Calculated properties

When a C atom (in C13H17HfO; bonded to H, 2 C and Hf; one of 6 alike) of reacted Hf(MeCp)2Me(OMe) (split into C13H17HfO (on Ru) and CH3 (on Ru)) on bare Ru(0001) (coverage 0.63 per nm²) is calculated with r²SCAN ΔSCF on r²SCAN+rVV10 geometries (remark: its lab check passed, but had no case like this; other products may be lower; a charge-transfer final state, so the main line may lie higher), the BE(C 1s) relative to the Fermi edge with single-line experimental calibration is 284.67 eV.
When a C atom (in C5H3F6O2; bonded to H and 2 C) of reacted hexafluoroacetylacetone (enol) (turned into C5H3F6O2 (with H from the slab, on Si)) on H/Si(111) (1 ML, one H on each top Si) (coverage 0.87 per nm²) is calculated with PBEsol ΔSCF on r²SCAN+rVV10 geometries (remark: its lab check passed, but had no case like this; other products may be lower), the C 1s core-level binding energy (CLBE, from the surface's pre-adsorption vacuum level, aligned to one measured peak) is 289.44 eV.
When a C atom (bonded to 3 H and C) of intact adsorbed EtOH on monoclinic HfO$_2$($\bar{1}$11) hydroxylated to 2.3 bridged and 2.3 terminal OH groups/nm² (coverage 0.76 per nm²) is calculated with r²SCAN ΔSCF on r²SCAN+rVV10 geometries (remark: its lab check passed, but had no case like this), the C 1s core-level binding energy (CLBE, from the surface's pre-adsorption vacuum level, aligned to one measured peak) is 290.37 eV.
When a C atom (in C11H13Hf; bonded to H, 2 C and Hf; one of 10 alike) of the adsorbed product of the step O-H* + HfCp2Me2 → O-Hf(C5H5)2Me* + CH4 on α-cristobalite SiO$_2$(101) surface with 4.9 single silanol groups per nm² (coverage 0.61 per nm²) is calculated with HSE06 ΔSCF on r²SCAN+rVV10 geometries (remark: its lab check passed, but had no case like this; the product may have lower forms), the C 1s core-level binding energy (CLBE, from the surface's pre-adsorption vacuum level, aligned to one measured peak) is 290.25 eV.
We ran HSE06 ΔSCF on r²SCAN+rVV10 geometries on a C atom (bonded to 3 H and Al; one of 2 alike) of intact adsorbed AlMe2Cl on bare amorphous Al2O3 (coverage 0.90 per nm²) (remark: its lab check passed, but had no case like this; one small patch, and a learned potential made the glass; at best metastable, as a reacted form is lower) and found that its C 1s core-level binding energy (CLBE, from the surface's pre-adsorption vacuum level, aligned to one measured peak) is 288.90 eV.
We ran PBEsol ΔSCF on r²SCAN+rVV10 geometries on a C atom (in C2H5; bonded to 2 H and C, and to 3 W of the surface) of reacted EtI (split into C2H5 (on W) and I (on W)) on bare W(110) (coverage 0.88 per nm²) (remark: its lab check passed, but had no case like this; other products may be lower) and found that its BE(C 1s) relative to the Fermi edge with single-line experimental calibration is 285.06 eV.
When a C atom (bonded to 3 H and O) of intact adsorbed MeOH on bare Ge(100), with buckled dimers (p(2×2)) (coverage 0.78 per nm²) is calculated with r²SCAN ΔSCF on r²SCAN+rVV10 geometries (remark: less sure, as electrons probably drifted into a level that the hole pulls down), the C 1s core-level binding energy (CLBE, from the surface's pre-adsorption vacuum level, aligned to one measured peak) is 291.74 eV.
We ran RPBE ΔSCF on r²SCAN+rVV10 geometries on a C atom (bonded to 3 H and C) of intact adsorbed BuSH on clean NiAl(110) surface (coverage 1.08 per nm²) (remark: its lab check passed, but had no case like this; the hole is probably overscreened in this small cell) and found that its BE(C 1s) relative to the Fermi edge with single-line experimental calibration is 285.07 eV.
When a C atom (bonded to 3 H and Au; one of 3 alike) of gaseous trimethyl(trimethylphosphine)gold (AuMe3(PMe3)) (isolated molecule) is calculated with r²SCAN ΔSCF on r²SCAN+rVV10 geometries (remark: its lab check passed, but lacked some of these elements), the vacuum-referenced C 1s core-level binding energy calibrated against one experimental peak is 288.63 eV, the ΔBE(C 1s) vs. gas-phase CH$_4$ (reference C bonded to 4 H) is -2.21 eV, the initial-state component of the C 1s binding energy shift with respect to C coordinated by 4 H atoms in gaseous CH$_4$ is -0.55 eV and the final-state effect on the C 1s core-electron binding energy shift from C bonded to 4 H in gaseous CH$_4$ is -1.66 eV.
When a C atom (bonded to 3 H and C) of intact adsorbed EtOH on Mo(110) surface with a 1/2 ML (2×1) oxygen overlayer in threefold sites (coverage 0.89 per nm²) is calculated with r²SCAN ΔSCF on r²SCAN+rVV10 geometries (remark: the hole is probably overscreened in this small cell), the BE(C 1s) relative to the Fermi edge with single-line experimental calibration is 285.80 eV.
We ran PBEsol ΔSCF on r²SCAN+rVV10 geometries on a C atom (in C14H17Ru; bonded to 2 H and 2 C; one of 2 alike) of the adsorbed product of the step Ru(EtCp)2 → C14H17Ru* + H* (Ru(EtCp)2 dissociates at a C-H bond of an ethyl's CH3) on Ir(111)-(2×2) with 0.25 ML of O in fcc sites (coverage 0.98 per nm²) (remark: its lab check passed, but had no case like this; the product may have lower forms) and found that its BE(C 1s) relative to the Fermi edge with single-line experimental calibration is 283.70 eV.
When a C atom (bonded to 2 H and 2 C) of gaseous trimethoxy(propyl)silane (Si(nPr)(OMe)3) (isolated molecule) is calculated with PBEsol ΔSCF on r²SCAN+rVV10 geometries, the vacuum-referenced C 1s core-level binding energy calibrated against one experimental peak is 290.63 eV and the ΔBE(C 1s) vs. gas-phase CH$_4$ (reference C bonded to 4 H) is -0.21 eV.
We ran PBEsol ΔSCF on r²SCAN+rVV10 geometries on a C atom (bonded to O and Mo, and to 2 Ta of the surface; one of 2 alike) of intact adsorbed Mo(CO)6 on distorted form of the adsorbate-free c-TaN(100) surface (coverage 0.65 per nm²) (remark: its lab check passed, but had no case like this; the thin slab distorts; the surface is metastable, as it has a lower form; the slab is probably too thin, so it may be 0.4 eV off) and found that its BE(C 1s) relative to the Fermi edge with single-line experimental calibration is 284.60 eV.
When a C atom (bonded to 3 H and C) of intact adsorbed HNEtMe on clean RuAl(110) surface (coverage 1.00 per nm²) is calculated with r²SCAN ΔSCF on r²SCAN+rVV10 geometries (remark: its lab check passed, but had no case like this), the BE(C 1s) relative to the Fermi edge with single-line experimental calibration is 284.90 eV.
We ran HSE06 ΔSCF on r²SCAN+rVV10 geometries on a C atom (bonded to 3 H and N; one of 2 alike) of gaseous 1,3-dimethylimidazol-2-ylidene (IMe) (isolated molecule) and found that its vacuum-referenced C 1s core-level binding energy calibrated against one experimental peak is 291.77 eV and its ΔBE(C 1s) vs. gas-phase CH$_4$ (reference C bonded to 4 H) is 0.93 eV.
When a C atom (in C4F5; bonded to F and 2 C, and to Si of the surface) of reacted hexafluorobutadiene (split into C4F5 (on Ni and Si) and F (on Si)) on bare NiSi (010) substrate (Pnma axes, b < a, c) (coverage 0.89 per nm²) is calculated with RPBE ΔSCF on r²SCAN+rVV10 geometries (remark: its lab check passed, but had no case like this; the thin slab distorts; the surface is metastable, as it has a lower form; other products may be lower), the BE(C 1s) relative to the Fermi edge with single-line experimental calibration is 285.70 eV.
We ran HSE06 ΔSCF on r²SCAN+rVV10 geometries on a C atom (bonded to 2 H, C and Ga; one of 3 alike) of intact adsorbed GaEt3 on amorphous InGaZnO$_4$ with a surface OH density of 6.9 nm⁻² (coverage 0.86 per nm²) (remark: its lab check passed, but had no case like this; one small patch, and a learned potential made the glass; the surface is metastable, as it has a lower form) and found that its C 1s core-level binding energy (CLBE, from the surface's pre-adsorption vacuum level, aligned to one measured peak) is 288.22 eV.
When a C atom (bonded to 3 C and Mn) of gaseous tricarbonyl(methylcyclopentadienyl)manganese (Mn(MeCp)(CO)3) (isolated molecule) is calculated with r²SCAN ΔSCF on r²SCAN+rVV10 geometries (remark: its lab check passed, but lacked some of these elements), the vacuum-referenced C 1s core-level binding energy calibrated against one experimental peak is 291.28 eV, the ΔBE(C 1s) vs. gas-phase CH$_4$ (reference C bonded to 4 H) is 0.44 eV, the initial-state component of the C 1s binding energy shift with respect to C coordinated by 4 H atoms in gaseous CH$_4$ is 2.09 eV and the final-state effect on the C 1s core-electron binding energy shift from C bonded to 4 H in gaseous CH$_4$ is -1.65 eV.
We ran r²SCAN ΔSCF on r²SCAN+rVV10 geometries on a C atom (bonded to 3 H and N) of gaseous ethylmethylamine (HNEtMe) (isolated molecule) and found that its vacuum-referenced C 1s core-level binding energy calibrated against one experimental peak is 291.31 eV, its ΔBE(C 1s) vs. gas-phase CH$_4$ (reference C bonded to 4 H) is 0.47 eV, its initial-state component of the C 1s binding energy shift with respect to C coordinated by 4 H atoms in gaseous CH$_4$ is 0.91 eV and its final-state effect on the C 1s core-electron binding energy shift from C bonded to 4 H in gaseous CH$_4$ is -0.44 eV.
We ran RPBE ΔSCF on r²SCAN+rVV10 geometries on a C atom (bonded to 3 F and C; C-F 1.32 to 1.41 Å, C-C 1.52 Å) of intact adsorbed hexafluoroacetylacetone (enol) on pristine C54 TiSi$_2$(001) (coverage 0.64 per nm²) (remark: its lab check passed, but had no case like this; the thin slab distorts; the surface is metastable, as it has a lower form) and found that its BE(C 1s) relative to the Fermi edge with single-line experimental calibration is 291.93 eV.
We ran PBEsol ΔSCF on r²SCAN+rVV10 geometries on a C atom (bonded to H, O and 2 C; one of 4 alike) of intact adsorbed Ti(OiPr)4 on NH$_2$- and NH-covered beta-phase Si$_3$N$_4$(0001) (6.0 and 6.0 per nm², respectively) (coverage 0.67 per nm²) (remark: its lab check passed, but had no case like this) and found that its C 1s core-level binding energy (CLBE, from the surface's pre-adsorption vacuum level, aligned to one measured peak) is 290.44 eV.